Computed values

With HISS, we obtain for interstitial H in amorphous In-Si oxide (In:Si = 14:1) (Fermi level at the conduction band minimum, against ½H2) (remark: a learned potential made the glass; the activation energy is too high, to judge by measurements on In-Ga-Zn oxides) a standard deviation over samples of the lowest formation energy plus long-range migration barrier (charge +1) of 0.09 eV.

With r2SCAN, we obtain for interstitial H in amorphous In-Ga-Sn-Zn oxide (In:Ga:Sn:Zn = 2:1:1:2) (Fermi level at the conduction band minimum, against ½H2) (remark: a learned potential made the glass; the activation energy is too high, to judge by measurements on In-Ga-Zn oxides) a standard deviation over samples of the lowest formation energy plus long-range migration barrier (charge +1) of 0.13 eV.